Simulation summary

## gas-phase reaction Mn(thd)2 → Mn(thd) + thd, thd: 2,2,6,6-tetramethyl-3,5-heptanedionato
PBE0-D3(BJ) results
Mn-O internuclear distance to the outgoing ligand in the undissociated reactant: 2.015 Å
sum of Wiberg-Mayer bond orders to the leaving ligand: 0.56
q_Bader(leaving ligand) in the reactant: -0.77 e
vertical electronic dissociation energy (unrelaxed fragments): 496 kJ/mol